Computed values

Crystal & Space group & Functional & Remark & Formation energy from the elements [eV atom⁻¹] \\
\hline
Bi$_{2}$CaZr & R$\bar{3}$m & r²SCAN+SOC & doubtful: it includes the strain energy of another functional's geometry & -0.71 \\
ordered AuTlI$_{1.5}$Br$_{2.5}$ & P1 & r²SCAN & doubtful: it includes the strain energy of another functional's geometry & -0.57 \\
Ga$_{4}$MgV$_{2}$ & I4/mmm & GGA-PBEsol & - & -0.21 \\
GeSiTa & C2/m & OFR2 & doubtful: it includes the strain energy of another functional's geometry & -0.25 \\
AlOPSe$_{3}$ & P1 & r²SCAN+D3(BJ) & doubtful: it includes the strain energy of another functional's geometry & -0.96 \\
AcBLi$_{2}$S$_{2}$Se$_{2}$ & Fmm2 & r²SCAN+D3(BJ)-ATM & - & -1.49 \\
BeCd$_{4}$Te$_{5}$ & Imm2 & PET-MAD-S 1.6 (machine-learned potential) & - & -0.54 \\
NiPtV$_{6}$ & Pm$\bar{3}$ & PET-OMat-S (machine-learned potential) & - & -0.29 \\
MgSc$_{2}$Te$_{4}$ & R$\bar{3}$m & BEEF-vdW & - & -1.06 \\
Nb$_{2}$Ti & P6$_{3}$/mmc & PET-OMat-S (machine-learned potential) & - & 0.15 \\
Co$_{2}$InMn & Fm$\bar{3}$m & r²SCAN & - & 0.01 \\
GeIn$_{2}$MgN$_{4}$ & Pm & GGA-PBEsol & - & -0.28 \\
IrW & P4/mmm & RPA@r²SCAN & - & -0.29 \\
ordered WSe$_{0.75}$S$_{0.25}$Te & Pm & r²SCAN+rVV10 & - & -0.35 \\
Ag$_{2}$BeGeTe$_{4}$ & I$\bar{4}$2m & GGA-PBEsol & - & -0.06 \\
N$_{4}$Ta$_{3}$Zr & P$\bar{6}$m2 & rev-vdW-DF2 & - & -1.39 \\